Calculated properties

An O atom (bonded to 2 In and 2 Zn; 3.53 Å from the defect) at interstitial H (charge +1; as a hydroxyl; nearest metals Zn at 2.6 Å, Zn at 2.6 Å, In at 2.8 Å, In at 2.9 Å and Ga at 3.2 Å) in amorphous InGaZnO4 of low density (5.24 g/cm³) was studied in r²SCAN (remark: such values missed their lab check; a learned potential made the glass), where its quadrupole coupling C_Q of ¹⁷O equals 3.14 MHz and its field-gradient asymmetry η equals 0.68.